A Ga atom (bonded to 5 O; 3.93 Å from the defect) at an O vacancy holding two H (charge 0; as two H on metals; the missing O was bonded to 1 In and 2 Ga; nearest metals Ga at 1.6 Å, Ga at 2.1 Å, In at 2.4 Å, Ga at 3.2 Å and Ga at 3.6 Å) in a-InGaO (In:Ga = 1:5) was studied in HSE06 on r2SCAN geometries (remark: such values missed their lab check; a learned potential made the glass), where its ⁷¹Ga NMR quadrupolar coupling parameter C_Q equals 8.8 MHz.

Within HSE06 on r2SCAN geometries, a Ga atom (neighbours O at 1.81, 1.82 and 1.86 Å; H at 1.67 Å; nearest metal Ga at 3.12 Å; 1.67 Å from the defect) at an O vacancy holding two H (charge 0; as two H on metals; the missing O was bonded to 3 Ga; nearest metals Ga at 1.8 Å, Ga at 2.1 Å, Ga at 2.2 Å, Zn at 3.4 Å and Ga at 3.5 Å) in a-GaZnO (Ga:Zn = 2:1) (remark: such values missed their lab check; a learned potential made the glass) is found to have a ⁷¹Ga NMR quadrupolar coupling parameter C_Q of 21.6 MHz and an EFG tensor asymmetry of 0.34.

A Ga atom (bonded to 5 O at 1.91 to 1.99 Å) in a-In–Ga–Zn–O with cation ratio In:Ga:Zn = 1:4:1 (melt-quench model no. 7, without defects) was studied in HSE06 on r2SCAN geometries (remark: such values missed their lab check; a learned potential made the glass), where its ⁷¹Ga NMR quadrupolar coupling parameter C_Q equals 17.1 MHz.

Within HSE06 on r2SCAN geometries, a Ga atom (bonded to 5 O; 3.26 Å from the defect) at interstitial H (charge +1; as a hydroxyl; nearest metals Ga at 2.5 Å, Ga at 2.5 Å, Ga at 2.6 Å, Ga at 2.8 Å and Ga at 2.8 Å) in amorphous Ga2O3 (remark: such values missed their lab check; a learned potential made the glass) is found to have a ⁷¹Ga NMR quadrupolar coupling parameter C_Q of 18.5 MHz.

Within LAK on r2SCAN geometries, a Ga atom (bonded to 4 O; to 5 O without the defect; 3.11 Å from the defect) at an O vacancy with one H 2.8 Å away (charge -1; as H on metal; the missing O was bonded to 3 Ga; the metals nearest to the vacant site are Ga at 1.5 Å, Ga at 1.6 Å, Ga at 2.3 Å, Ga at 2.9 Å and Ga at 3.1 Å) in a-GaZnO (Ga:Zn = 5:1) (remark: such values missed their lab check; a learned potential made the glass; metals trap two of the electrons) is found to have a ⁷¹Ga NMR quadrupolar coupling parameter C_Q of -20.4 MHz.

Within HSE06 on r2SCAN geometries, a Ga atom (bonded to 4 O; 3.04 Å from the defect) at an O vacancy with one H 3.2 Å away (charge -1; as H on metal; the missing O was bonded to 3 In and 1 Ga; the metals nearest to the vacant site are Zn at 1.4 Å, In at 1.8 Å, In at 2.3 Å, Ga at 3.0 Å and Ga at 3.5 Å) in reduced-density amorphous InGaZnO4 (ρ = 5.53 g cm⁻³) (remark: such values missed their lab check; a learned potential made the glass; metals trap two of the electrons, and in HSE06 such forms are almost never as stable as charge +1; includes a lasting rearrangement of the glass) is found to have a ⁷¹Ga NMR quadrupolar coupling parameter C_Q of -7.2 MHz.

A Ga atom (bonded to 5 O; to 4 O without the defect; 3.22 Å from the defect) at interstitial H (charge -1; as H on metal; nearest metals In at 1.8 Å, Ga at 1.9 Å, In at 2.5 Å, Zn at 2.6 Å and In at 3.2 Å) in a-In–Ga–Zn–O with cation ratio In:Ga:Zn = 2:3:1 was studied in HSE06 on r2SCAN geometries (remark: such values missed their lab check; a learned potential made the glass; usually not the lowest form at this charge), where its ⁷¹Ga NMR quadrupolar coupling parameter C_Q equals 11.6 MHz.

A Ga atom (bonded to 5 O; 3.35 Å from the defect) at interstitial H (charge -1; as H on metal; nearest metals In at 1.8 Å, In at 2.0 Å, Ga at 2.4 Å, Ga at 3.3 Å and Ga at 3.6 Å) in amorphous In-Ga oxide (In:Ga = 2:1) was studied in r2SCAN (remark: such values missed their lab check; a learned potential made the glass; usually not the lowest form at this charge), where its ⁷¹Ga NMR quadrupolar coupling parameter C_Q equals 17.6 MHz and its EFG tensor asymmetry equals 0.55.

Within LAK on r2SCAN geometries, a Ga atom (bonded to 4 O; 3.54 Å from the defect) at an O vacancy with one H 4.3 Å away (charge +1; as H on metal; the missing O was bonded to 1 In and 2 Ga; the metals nearest to the vacant site are Ga at 1.9 Å, In at 2.0 Å, Ga at 2.3 Å, In at 2.9 Å and Ga at 3.5 Å) in a-InGaO (In:Ga = 1:2) (remark: such values missed their lab check; a learned potential made the glass) is found to have a ⁷¹Ga NMR quadrupolar coupling parameter C_Q of 12.5 MHz.